Computed values

We ran HSE06@PBE on a sheet of Ga2SeS (+3% biaxial strain in its plane) and found that its calculated direct band gap is 2.307 eV.
We ran HSEsol on Zn2PBr in R3m and found that its calculated direct band gap is 0.701 eV.
We ran rSCAN on 4H-silicon carbide (initial space group P63mc, form 1) and found that its calculated direct band gap is 3.804 eV. As measured, SiC (cubic, F-43m) has a smallest direct gap of 6.0 eV (300 K).
When CaCdC<sub>2</sub>O<sub>6</sub> in R-3, #148 is calculated with HSE06 hybrid DFT, the calculated direct band gap is 6.466 eV.